crystal; space group; theory; remark; enthalpy of formation [eV atom⁻¹]
Ba₂SrO₃; Immm, #71; r2SCAN+D3(BJ)-ATM; doubtful: it includes the strain energy of another functional's geometry; -2.87
W₃Ir; Pm3̄n, #223; SevenNet-0 (machine-learned potential); -; -0.21